Calculated properties

Ti2MnFe (Fm-3m), (110) surface, 6.2 Å film / r2SCAN (remark: doubtful) / WF 4.5 eV